Simulation summary

Compound & System & Theory & Remark & Result \\
\hline
monoclinic HfO$_{2}$(-111) hydroxylated to 2.3 bridged and 2.3 terminal OH groups/nm² & N atom (in C2H7N, which has no bond to the surface; bonded to H and 2 C) of reacted Hf(NMe2)4 (split into C6H18HfN3 (on Hf and O) and C2H7N (with H from the slab, with no bond to the surface)), adsorbate coverage of 0.76 per nm² & HSE06 ΔSCF on r2SCAN+rVV10 geometries & its lab check passed, but had no case like this; other products may be lower & N 1s core-level binding energy (CLBE, from the surface's pre-adsorption vacuum level, aligned to one measured peak) 404.16 eV \\
2H-WS$_{2}$ (P63/mmc) doped on the S site to Cl/(Cl + S) = 6.25% (2.3×10²¹ cm⁻³) & layered bulk, neutral dopants in a periodic supercell, undoped r2SCAN+rVV10 lattice parameters, without SOC & HSE06 on r2SCAN+rVV10 geometries & not checked against measurements & calculated forbidden energy gap of the dopant-free host 1.576 eV \\
solute Si(OSiH$_{3}$)$_{2}$(OH)-OSiH$_{3}$ in liquid H2O & reactant state, dash marks the bond to be attacked & ωB97M-V/SMD//B3LYP-D4 & - & Wiberg bond order (WBO) of the silicon–oxygen bond to the leaving group 0.72; central Si atomic charge (IAO) 1.96 e; q$_{IAO}$(leaving O) -1.02 e; HOMO level -11.045 eV; LUMO energy (may be a diffuse state) 0.694 eV \\
substrate-free ZrO$_{2}$ film 5 cation layers thick, cut parallel to the (111) plane of the monoclinic P21/c crystal & H$_{2}$O adsorbed on both faces, 5 per 49 Å² on each & LDA on r2SCAN+rVV10 geometries & not checked against measurements; some molecules are loosely bound and turn easily; sensitive to the arrangement of H & absolute vacuum-level difference between the two surfaces 0.01 eV \\
gaseous CoI3 & - & PBE0-D3(BJ) & a ground state's spin is unsure & energy of the quintet relative to the triplet -6.7 kJ/mol \\
a-In-Ga-O (cation ratio In:Ga = 1:2) & O atom (bonded to 1 In and 2 Ga; 2.91 Å from the defect) at an O vacancy holding two H (charge +2; as one H on metal and a hydroxyl; the missing O was bonded to 4 Ga; nearest metals Ga at 1.8 Å, Ga at 2.0 Å, Ga at 2.2 Å, Ga at 2.2 Å and Ga at 3.3 Å) & HSE06 on r2SCAN geometries & such values missed their lab check; a learned potential made the glass & ¹⁷O NMR quadrupolar coupling parameter C_Q 5.76 MHz \\
α-cristobalite SiO$_{2}$(101) (4.9 single silanols per nm²) with adsorbed ZnCl$_{2}$ & associative (non-dissociative) adsorption at 0.61 nm⁻² & HSE06-D3//r2SCAN+rVV10 & the same calculation in r2SCAN+rVV10 missed its lab check & adsorption energy E$_{ads}$ (negative = exothermic) -1.36 eV \\
gas-phase reaction Zr(CH3)2Cp2 → Zr(CH3)Cp2 + CH3 & - & a collision-limit estimate on PBE0-D3(BJ) with Lindemann falloff & not checked against measurements & log10 of an upper bound on the rate constant in s⁻¹ at 300 °C, in 100 Pa of N$_{2}$ -4.1 \\